Within HSE06, Ti3Ir2NiGa3 (space group P-62m) is found to have a formation energy of -0.88 eV per atom. Within HSE06, a (1 0 0)-oriented surface of Sn2Si5 (space group No. 12) (16.4 Å film, hydrogen-capped) is found to have a calculated smallest direct gap of 0.882 eV and a surface energy relative to the bulk and H2 molecules of 0.354 J/m². Within GGA-PBEsol, In4Ga3P6As (space group No. 8) is found to have a lattice constant a of 6.998 Å, a lattice constant b of 4.041 Å and a lattice constant c of 23.34 Å. Within GGA-PBEsol, Sr2Zn3O5 (space group Immm) (remark: without LO-TO splitting) is found to have a highest zone-center phonon of 601 cm⁻¹. Within optB88-vdW, a (1 0 0)-oriented surface of BaMg2AuZn (space group No. 107) (4.5 Å film) is found to have a work function of 2.89 eV. CaY2Se4 (space group No. 74) was studied in PET-OMAD-S (machine-learned potential) (remark: without LO-TO splitting), where its highest zone-center phonon equals 230 cm⁻¹. The (11-20) surface of SrCuGe (space group P-6m2) (10.4 Å film) was studied in r²SCAN, where its work function equals 3.37 eV. A (0 1 0)-oriented surface of SrInClBr2 (space group No. 11) (9.4 Å film) was studied in HSE06, where its ionization energy equals 6.28 eV. Within SCAN+rVV10, a neutral Nb antisite on the Cu site in NbIrCu4 (space group No. 216) (24-atom cell) is found to have a density of states within about 0.4 eV of the Fermi level of 0.469 states/eV per atom. Within LDA, a (0001)-oriented surface of MgNiO3 (space group No. 148) (4.5 Å film) (remark: doubtful: it includes the strain energy of another functional's geometry) is found to have a surface energy of 1.26 J/m². Y2Ni2O7 (space group No. 227) was studied in HSE06, where its calculated widest gap near the Fermi level equals 1.686 eV and its calculated gap between filled and empty levels equals 1.686 eV. A (0 1 0)-oriented surface of Au2CuSn3 (space group No. 63) (11.2 Å film) was studied in GGA-PBEsol, where its density of states within about 0.2 eV of the Fermi level equals 0.478 states/eV per atom. Within r²SCAN, the (001) surface of Y3Pt (space group Pnma) (12.9 Å film) is found to have a mean distance to the nearest neighbour of 2.787 Å, a distance between the film's outermost nuclei of 10.97 Å and a shortest distance between two atoms of 2.701 Å. The (101) surface of BaLa4 (space group I4/mmm) (3.7 Å film) was studied in r²SCAN+SOC, where its density of states within about 0.2 eV of the Fermi level equals 2.092 states/eV per atom. A (1 1 0)-oriented surface of MoCu (space group No. 123) (7.2 Å film) was studied in HSE06, where its calculated band gap equals 0.00 eV. Within LC-ωPBE, Pb4SSe3 (space group Imm2) is found to have a calculated widest gap near the Fermi level of 4.403 eV and a calculated gap between filled and empty levels of 4.403 eV. Within HSEsol, Mg substituting for Si in B20 NiSi (1 in 16) is found to have a density of states within about 0.4 eV of the Fermi level of 0.208 states/eV per atom. Ag2Se3STa2O14 (space group No. 6) was studied in r²SCAN+D3(BJ) (remark: doubtful), where its electron effective mass equals 1.04 electron masses. A neutral Se vacancy (site 3 of 4) in MoVS2Se2 (space group No. 6) (24-atom cell) was studied in PBEsol+DMFT, where its largest lasting moment of a d shell in the paramagnet equals 0.252 μB and its largest instantaneous moment of a d shell equals 1.852 μB. Within LDA, a (1 0 0)-oriented surface of YAu2Al2 (space group No. 139) (8.2 Å film) (remark: doubtful) is found to have a density of states within about 0.2 eV of the Fermi level of 0.559 states/eV per atom. Sb substituting for Ta in TaMoS4 (space group R3m) (1 in 4) was studied in rVV10 (remark: doubtful), where its density of states within about 0.4 eV of the Fermi level equals 0.250 states/eV per atom. Within rev-vdW-DF2, a neutral Bi self-interstitial in AuCu3Sn2Bi2 (space group No. 156) (32-atom cell) is found to have a density of states within about 0.4 eV of the Fermi level of 0.347 states/eV per atom. Within HSE06, Sc5In3N8 (space group No. 42) is found to have a calculated widest gap near the Fermi level of 2.530 eV and a calculated gap between filled and empty levels of 2.530 eV. Within MACE-MPA-0+D3(BJ) (machine-learned potential), YAgSSe (space group No. 4) is found to have a formation energy of -1.36 eV per atom. RuCo2Ni3Al6 (space group No. 25) was studied in HSE06, where its magnetic moment equals 0.14 μB per atom. Within r²SCAN, a (0 0 1)-oriented surface of 3C-SrIrO3 (8.3 Å film) is found to have a density of states within about 0.2 eV of the Fermi level of 0.558 states/eV per atom. A neutral Ti self-interstitial in Ti6CuAl (space group No. 187) (24-atom cell, from the pure elements) was studied in rVV10 (remark: doubtful: it includes the strain energy of another functional's geometry), where its formation energy equals 2.53 eV. Within DD-r²SCANH, Mg substituting for Cu in Cu2MnZrS4 (space group No. 42) (1 in 8) (remark: doubtful) is found to have a calculated widest gap near the Fermi level of 0.844 eV. BaMgGe (space group No. 62) was studied in MACE-MPA-0 (machine-learned potential), where its bulk modulus equals 34 GPa. Within MACE-MPA-0+D3(BJ) (machine-learned potential), Te substituting for Se (site 2 of 2) in Hg4SSe3 (space group No. 31) (1 in 12) is found to have a substitution energy of 0.27 eV. Within HSE06, Ba2AgZn3In4 (space group No. 21) is found to have a density of states within about 0.4 eV of the Fermi level of 0.465 states/eV per atom. Within SOGGA11, Br substituting for Se (site 3 of 4) in In3GaSe4 (space group No. 160) (1 in 16) (remark: doubtful: it includes the strain energy of another functional's geometry) is found to have a substitution energy of 1.12 eV.